DFT results

* Sm2ZnSb4 (space group P-4m2, #115): r2SCAN+rVV10 volume 26.7 Å³ per atom